Simulation summary

According to r2SCAN, rhombohedral CaYAsS (R3m) has an electron mass m* in the basal (ab) plane of 0.32 mₑ and an electron effective mass along the c axis of 0.33 mₑ.
According to r2SCAN, monoclinic Al$_2$O$_3$ (aluminum oxide) (Pm) has an electron effective mass along [010] of 0.43 mₑ, an effective mass m$_n$* for electrons 7° away from [10$\bar{1}$] of 0.45 mₑ and an effective mass m$_n$* for electrons 10° away from [101] of 0.48 mₑ.
At the r2SCAN level, monoclinic Ca$_3$USc$_2$As$_6$ (calcium uranium scandium arsenide) (C2/m) shows an electron effective mass along [010] of 12 mₑ, an effective electron mass at 3° to the a direction of 16 mₑ and a conduction-band effective mass at 3° from the normal to the (001) plane of 21 mₑ.
At the r2SCAN level, RuPS (P21) shows a m$_n$* at 6° to the bc-plane normal of 0.89 mₑ, an electron effective mass along [010] of 3.4 mₑ and an electron effective mass m$_e$* at 6° from c of 4.5 mₑ.